Simulation summary

[HISS] vacancy on the Ga site near the interface of SiO2 and GaN (1-100), 6.3 Å into the GaN from interface 1, site bonded to 4 N (remark: one site in one model; a metastable level in HSE06; the defect moves or rebonds away from this site; the same calculation in HSE06 missed its lab check): E(+3/+2) − E_V, with E_V of GaN = 1.33 eV
[r²SCAN] an N vacancy with added 2 H near the interface of Si3N4 on the polar faces of GaN, 1.4 Å into the GaN from interface 1, the Ga face, (0001), of GaN against Si3N4 (remark: one site in one model; the passivant doesn't stay bonded at the defect; its depth differs with its charge; the same calculation in HSE06 missed its lab check): E(+3/+1) − E_V, with E_V of GaN = 1.35 eV
[TASK] near-interface H_i at the GaN(0001)/Al2SiO5 interface, interface 1: Ga-face GaN(0001)/Al2SiO5, 3.9 Å into GaN, coordination: 1 N (q = +1), 3 Ga (q = -1) (remark: one site in one model; its depth differs with its charge; the same calculation in HSE06 missed its lab check): E(+1/-1) − E_V, with E_V of GaN = 2.39 eV
[HSE] Ga vacancy-H complex in the near-interface region of Al2O3 on (0001) GaN, interface 1 (Al2O3 on Ga-polar GaN(0001)), 3.4 Å into the GaN (remark: one site in one model; a metastable level; this method missed its lab check): E(+1/0) − E_V, with E_V of GaN = 1.09 eV, E(0/-1) − E_V, with E_V of GaN = 1.34 eV
[HISS] near-interface H interstitial at coherently strained Al0.5Ga0.5N on GaN(0001), 0.1 Å into the Al0.5Ga0.5N from interface 2, the N face, (000-1), of GaN against Al0.5Ga0.5N, bonded to 1 Ga + 1 N at charge +1, bonded to 2 Al + 1 Ga at charge -1 (remark: one site in one model; a metastable level in HSE06; the same calculation in HSE06 missed its lab check): E(0/-1) − E_V, with E_V of GaN = 2.10 eV
[r²SCAN] interstitial H near the interface of HfO2 on GaN(0001), 2.4 Å into the GaN from interface 2, the N face, (000-1), of GaN against HfO2, bonded to 1 N at charge +1, bonded to 3 Ga at charge -1 (remark: one site in one model; one charge is only metastable; its depth differs with its charge; the same calculation in HSE06 missed its lab check): E(+1/0) − E_V, with E_V of GaN = 4.79 eV, E(+1/-1) − E_V, with E_V of GaN = 2.87 eV